First-principles data

amorphous 2:2:1 indium-gallium-zinc oxide, In atom (bonded to 5 O; 3.11 Å from the defect) at interstitial H (charge +1; as a hydroxyl; nearest metals Ga at 2.3 Å, Zn at 2.5 Å, Zn at 2.9 Å, In at 3.0 Å and In at 3.1 Å); r2SCAN (remark: not checked against measurements; a learned potential made the glass; without the cell's charged background, about 0.2 eV higher per unit of positive charge; with the core hole its sign may differ); initial-state In 1s binding-energy shift (relative to its element's mean in the defect-free film) -0.13 eV; initial-state In 1s binding-energy shift (relative to the same atom without the defect) 0.26 eV
amorphous 2:1:1 indium-gallium-zinc oxide, In atom (bonded to 6 O; 3.94 Å from the defect) at interstitial H (charge -1; as H on metal; nearest metals Ga at 1.6 Å, In at 2.1 Å, Ga at 2.9 Å, Ga at 3.3 Å and Ga at 3.7 Å); r2SCAN (remark: not checked against measurements; a learned potential made the glass; usually not the lowest form at this charge; includes a lasting rearrangement of the glass; without the cell's charged background, about 0.2 eV higher per unit of positive charge; with the core hole its sign may differ); initial-state In 1s binding-energy shift (relative to its element's mean in the defect-free film) -0.04 eV; initial-state In 1s binding-energy shift (relative to the same atom without the defect) -0.09 eV
amorphous 3:2:1 indium-gallium-zinc oxide, In atom (with a share of the trapped electrons; neighbours O at 2.13, 2.16, 2.16, 2.29 and 2.30 Å; nearest metal Zn at 2.89 Å; 2.92 Å from the defect) at an O vacancy holding one H (charge -1; as H on metal; the missing O was bonded to 2 In and 2 Ga; nearest metals In at 2.0 Å, In at 2.3 Å, Ga at 2.3 Å, Ga at 2.3 Å and In at 2.9 Å); r2SCAN (remark: not checked against measurements; a learned potential made the glass; it may ionize in a larger cell; metals trap two of the electrons, and in HSE06 such forms are almost never as stable as charge +1; without the cell's charged background, about 0.2 eV higher per unit of positive charge; with the core hole its sign may differ); initial-state In 1s binding-energy shift (relative to its element's mean in the defect-free film) -0.10 eV; initial-state In 1s binding-energy shift (relative to the same atom without the defect) -0.40 eV
amorphous In-Ga oxide (In:Ga = 3:1), In atom (neighbours O at 2.05, 2.12, 2.16, 2.18 and 2.23 Å; nearest metal Ga at 2.99 Å), defect-free, quenched sample 1; r2SCAN (remark: not checked against measurements; a learned potential made the glass); initial-state In 1s binding-energy shift (relative to its element's mean in the defect-free film) 0.17 eV
amorphous In-Zn oxide (In:Zn = 1:5), In atom (bonded to 5 O; 3.56 Å from the defect) at an O vacancy holding two H (charge +2; as one H on metal and a hydroxyl; the missing O was bonded to 3 In; nearest metals In at 2.1 Å, In at 2.2 Å, In at 2.9 Å, Zn at 3.5 Å and In at 3.6 Å); r2SCAN (remark: not checked against measurements; a learned potential made the glass; without the cell's charged background, about 0.2 eV higher per unit of positive charge; with the core hole its sign may differ); initial-state In 1s binding-energy shift (relative to its element's mean in the defect-free film) -0.27 eV; initial-state In 1s binding-energy shift (relative to the same atom without the defect) -0.15 eV
a-In-Zn-O (cation ratio In:Zn = 1:3), In atom (bonded to 5 O; 1.98 Å from the defect) at an O vacancy (charge +2; the missing O was bonded to 1 In and 3 Zn; nearest metals Zn at 1.7 Å, In at 2.0 Å, Zn at 2.6 Å, Zn at 3.1 Å and Zn at 3.2 Å); r2SCAN (remark: not checked against measurements; a learned potential made the glass; without the cell's charged background, about 0.2 eV higher per unit of positive charge; with the core hole its sign may differ); initial-state In 1s binding-energy shift (relative to its element's mean in the defect-free film) -0.01 eV; initial-state In 1s binding-energy shift (relative to the same atom without the defect) -0.04 eV
amorphous InGaZnO4 (cooled at 270 K/ps), In atom (bonded to 5 O; 3.92 Å from the defect) at an O vacancy (charge 0; the missing O was bonded to 2 In and 1 Zn; nearest metals Zn at 1.7 Å, In at 1.9 Å, In at 2.4 Å, Zn at 2.9 Å and Zn at 3.1 Å); r2SCAN (remark: not checked against measurements; a learned potential made the glass; with the core hole its sign may differ); initial-state In 1s binding-energy shift (relative to its element's mean in the defect-free film) 0.29 eV; initial-state In 1s binding-energy shift (relative to the same atom without the defect) 0.15 eV
non-crystalline In2O3, In atom (bonded to 7 O; 3.72 Å from the defect) at an O vacancy (charge 0; the missing O was bonded to 3 In; nearest metals In at 1.8 Å, In at 1.8 Å, In at 2.5 Å, In at 3.4 Å and In at 3.7 Å); r2SCAN (remark: not checked against measurements; a learned potential made the glass; with the core hole its sign may differ); initial-state In 1s binding-energy shift (relative to its element's mean in the defect-free film) 0.27 eV; initial-state In 1s binding-energy shift (relative to the same atom without the defect) 0.08 eV
amorphous 5:1:3 indium-gallium-zinc oxide, In atom (bonded to 5 O; to 6 O without the defect; 2.92 Å from the defect) at interstitial H (charge -1; as a hydroxyl; nearest metals Ga at 2.4 Å, In at 2.4 Å, In at 2.7 Å, Ga at 2.9 Å and In at 2.9 Å); r2SCAN (remark: not checked against measurements; a learned potential made the glass; the structure isn't a minimum in HSE06; metals trap two of the electrons, and in HSE06 such forms are almost never as stable as charge +1; includes a lasting rearrangement of the glass; without the cell's charged background, about 0.2 eV higher per unit of positive charge; with the core hole its sign may differ); initial-state In 1s binding-energy shift (relative to its element's mean in the defect-free film) 0.17 eV; initial-state In 1s binding-energy shift (relative to the same atom without the defect) 0.63 eV
amorphous In-Ga-Zn oxide (In:Ga:Zn = 2:1:2), In atom (bonded to 6 O; to 5 O without the defect; 2.81 Å from the defect) at interstitial H (charge -1; as a hydroxyl; nearest metals Zn at 2.5 Å, In at 2.6 Å, Ga at 2.6 Å, Zn at 2.6 Å and Zn at 2.7 Å); r2SCAN (remark: not checked against measurements; a learned potential made the glass; it may ionize in a larger cell; metals trap two of the electrons, and in HSE06 such forms are almost never as stable as charge +1; without the cell's charged background, about 0.2 eV higher per unit of positive charge; with the core hole its sign may differ); initial-state In 1s binding-energy shift (relative to its element's mean in the defect-free film) -0.14 eV; initial-state In 1s binding-energy shift (relative to the same atom without the defect) -0.11 eV
amorphous In-Ga-Zn oxide (In:Ga:Zn = 10:1:1), In atom (bonded to 5 O; to 6 O without the defect; 2.22 Å from the defect) at an O vacancy (charge +2; the missing O was bonded to 3 In; nearest metals In at 1.9 Å, In at 2.2 Å, In at 2.6 Å, In at 3.5 Å and In at 3.7 Å); r2SCAN (remark: not checked against measurements; a learned potential made the glass; the structure isn't a minimum in HSE06; includes a lasting rearrangement of the glass; without the cell's charged background, about 0.2 eV higher per unit of positive charge; with the core hole its sign may differ); initial-state In 1s binding-energy shift (relative to its element's mean in the defect-free film) 0.08 eV; initial-state In 1s binding-energy shift (relative to the same atom without the defect) 0.44 eV
amorphous 3:1:1 indium-gallium-zinc oxide, In atom (with a share of the trapped electrons; neighbours O at 2.10, 2.13, 2.14 and 2.22 Å; nearest metal In at 3.05 Å; 1.91 Å from the defect) at an O vacancy (charge 0; the missing O was bonded to 3 In; nearest metals In at 1.9 Å, In at 1.9 Å, In at 2.0 Å, Ga at 3.5 Å and In at 3.8 Å); r2SCAN (remark: not checked against measurements; a learned potential made the glass; with the core hole its sign may differ); initial-state In 1s binding-energy shift (relative to its element's mean in the defect-free film) 0.71 eV; initial-state In 1s binding-energy shift (relative to the same atom without the defect) 0.53 eV
amorphous 5:1:6 indium-gallium-zinc oxide, In atom (bonded to 7 O; 3.93 Å from the defect) at an O vacancy (charge +2; the missing O was bonded to 1 In and 3 Zn; nearest metals Zn at 2.0 Å, In at 2.3 Å, Zn at 2.4 Å, Zn at 2.5 Å and In at 3.6 Å); r2SCAN (remark: not checked against measurements; a learned potential made the glass; without the cell's charged background, about 0.2 eV higher per unit of positive charge; with the core hole its sign may differ); initial-state In 1s binding-energy shift (relative to its element's mean in the defect-free film) 0.22 eV; initial-state In 1s binding-energy shift (relative to the same atom without the defect) 0.20 eV
amorphous 4:1:1 indium-gallium-zinc oxide, In atom (bonded to 5 O; to 4 O without the defect; 3.89 Å from the defect) at an O vacancy holding one H (charge -1; as H on metal; the missing O was bonded to 4 In; nearest metals In at 1.8 Å, In at 2.0 Å, In at 2.6 Å, In at 2.8 Å and In at 3.4 Å); r2SCAN (remark: not checked against measurements; a learned potential made the glass; it may ionize in a larger cell; metals trap two of the electrons, and in HSE06 such forms are almost never as stable as charge +1; without the cell's charged background, about 0.2 eV higher per unit of positive charge; with the core hole its sign may differ); initial-state In 1s binding-energy shift (relative to its element's mean in the defect-free film) -0.07 eV; initial-state In 1s binding-energy shift (relative to the same atom without the defect) -0.02 eV
amorphous 1:1:4 indium-gallium-zinc oxide, In atom (with a share of the trapped electrons; neighbours O at 2.08, 2.12 and 2.15 Å; nearest metal In at 2.77 Å; 4.23 Å from the defect) at interstitial H (charge -1; as a hydroxyl; nearest metals Ga at 2.5 Å, Zn at 2.7 Å, In at 2.8 Å, Ga at 3.4 Å and Zn at 3.6 Å); r2SCAN (remark: not checked against measurements; a learned potential made the glass; metals trap two of the electrons, and in HSE06 such forms are almost never as stable as charge +1; includes a lasting rearrangement of the glass; without the cell's charged background, about 0.2 eV higher per unit of positive charge; with the core hole its sign may differ); initial-state In 1s binding-energy shift (relative to its element's mean in the defect-free film) -0.01 eV; initial-state In 1s binding-energy shift (relative to the same atom without the defect) 0.35 eV
a-In-Zn-O (cation ratio In:Zn = 1:2), In atom (bonded to 5 O and 1 H; to 5 O without the defect; 2.12 Å from the defect) at an O vacancy holding one H (charge +1; as H on metal; the missing O was bonded to 2 In and 2 Zn; nearest metals Zn at 2.0 Å, Zn at 2.1 Å, In at 2.1 Å, In at 2.4 Å and Zn at 3.4 Å); r2SCAN (remark: not checked against measurements; a learned potential made the glass; without the cell's charged background, about 0.2 eV higher per unit of positive charge; with the core hole its sign may differ); initial-state In 1s binding-energy shift (relative to its element's mean in the defect-free film) 0.22 eV; initial-state In 1s binding-energy shift (relative to the same atom without the defect) 0.42 eV
amorphous 1:3:6 indium-gallium-zinc oxide, In atom (with a share of the trapped electrons; neighbours O at 2.13, 2.14, 2.17 and 2.52 Å; nearest metal Ga at 2.73 Å; 2.66 Å from the defect) at interstitial H (charge -1; as a hydroxyl; nearest metals Ga at 2.4 Å, Zn at 2.6 Å, In at 2.7 Å, In at 2.7 Å and Zn at 3.0 Å); r2SCAN (remark: not checked against measurements; a learned potential made the glass; metals trap two of the electrons, and in HSE06 such forms are almost never as stable as charge +1; without the cell's charged background, about 0.2 eV higher per unit of positive charge; with the core hole its sign may differ); initial-state In 1s binding-energy shift (relative to its element's mean in the defect-free film) 0.08 eV; initial-state In 1s binding-energy shift (relative to the same atom without the defect) 0.30 eV
amorphous 1:2:1 indium-gallium-zinc oxide, In atom (bonded to 5 O; 3.88 Å from the defect) at an O vacancy holding one H (charge +1; as H on metal; the missing O was bonded to 1 In, 1 Ga and 1 Zn; nearest metals Ga at 1.7 Å, Zn at 1.9 Å, In at 2.9 Å, Zn at 3.5 Å and Ga at 3.5 Å); r2SCAN (remark: not checked against measurements; a learned potential made the glass; includes a lasting rearrangement of the glass; without the cell's charged background, about 0.2 eV higher per unit of positive charge; with the core hole its sign may differ); initial-state In 1s binding-energy shift (relative to its element's mean in the defect-free film) 0.36 eV; initial-state In 1s binding-energy shift (relative to the same atom without the defect) 0.01 eV
amorphous In-Ga-Zn oxide (In:Ga:Zn = 1:1:2), In atom (bonded to 6 O; 3.51 Å from the defect) at an O vacancy (charge 0; the missing O was bonded to 2 Ga and 1 Zn; nearest metals Ga at 1.4 Å, Ga at 1.4 Å, Zn at 2.1 Å, In at 3.1 Å and Zn at 3.2 Å); r2SCAN (remark: not checked against measurements; a learned potential made the glass; with the core hole its sign may differ); initial-state In 1s binding-energy shift (relative to its element's mean in the defect-free film) -0.26 eV; initial-state In 1s binding-energy shift (relative to the same atom without the defect) 0.02 eV
amorphous In-Zn oxide (In:Zn = 1:1), In atom (bonded to 6 O; 2.85 Å from the defect) at interstitial H (charge -1; as H on metal; nearest metals In at 1.8 Å, In at 2.0 Å, In at 2.9 Å, In at 2.9 Å and In at 3.0 Å); r2SCAN (remark: not checked against measurements; a learned potential made the glass; usually not the lowest form at this charge; without the cell's charged background, about 0.2 eV higher per unit of positive charge; with the core hole its sign may differ); initial-state In 1s binding-energy shift (relative to its element's mean in the defect-free film) -0.21 eV; initial-state In 1s binding-energy shift (relative to the same atom without the defect) 0.10 eV
a-In-Ga-O (cation ratio In:Ga = 1:1), In atom (bonded to 6 O; to 5 O without the defect; 3.60 Å from the defect) at interstitial H (charge -1; as H on metal; nearest metals Ga at 1.7 Å, In at 2.0 Å, In at 2.7 Å, Ga at 3.0 Å and In at 3.6 Å); r2SCAN (remark: not checked against measurements; a learned potential made the glass; usually not the lowest form at this charge; without the cell's charged background, about 0.2 eV higher per unit of positive charge; with the core hole its sign may differ); initial-state In 1s binding-energy shift (relative to its element's mean in the defect-free film) -0.26 eV; initial-state In 1s binding-energy shift (relative to the same atom without the defect) 0.10 eV
amorphous In-Ga-Zn oxide (In:Ga:Zn = 3:1:2), In atom (bonded to 5 O; 3.40 Å from the defect) at interstitial H (charge -1; as H on metal; nearest metals In at 1.7 Å, Ga at 2.9 Å, In at 3.0 Å, In at 3.4 Å and In at 3.4 Å); r2SCAN (remark: not checked against measurements; a learned potential made the glass; usually not the lowest form at this charge; without the cell's charged background, about 0.2 eV higher per unit of positive charge; with the core hole its sign may differ); initial-state In 1s binding-energy shift (relative to its element's mean in the defect-free film) -0.21 eV; initial-state In 1s binding-energy shift (relative to the same atom without the defect) 0.03 eV
amorphous 2:1:3 indium-gallium-zinc oxide, In atom (bonded to 6 O; 3.78 Å from the defect) at interstitial H (charge -1; as a hydroxyl; nearest metals In at 2.5 Å, Zn at 2.7 Å, In at 2.8 Å, In at 2.8 Å and In at 3.1 Å); r2SCAN (remark: not checked against measurements; a learned potential made the glass; it may ionize in a larger cell; metals trap two of the electrons, and in HSE06 such forms are almost never as stable as charge +1; includes a lasting rearrangement of the glass; without the cell's charged background, about 0.2 eV higher per unit of positive charge; with the core hole its sign may differ); initial-state In 1s binding-energy shift (relative to its element's mean in the defect-free film) 0.26 eV; initial-state In 1s binding-energy shift (relative to the same atom without the defect) -0.02 eV
a-In-Zn-O (cation ratio In:Zn = 2:1), In atom (bonded to 5 O; 3.00 Å from the defect) at an O vacancy (charge 0; the missing O was bonded to 3 In and 1 Zn; nearest metals In at 1.7 Å, Zn at 1.8 Å, In at 2.2 Å, In at 3.0 Å and In at 3.3 Å); r2SCAN (remark: not checked against measurements; a learned potential made the glass; it may ionize in a larger cell; with the core hole its sign may differ); initial-state In 1s binding-energy shift (relative to its element's mean in the defect-free film) 0.24 eV; initial-state In 1s binding-energy shift (relative to the same atom without the defect) 0.36 eV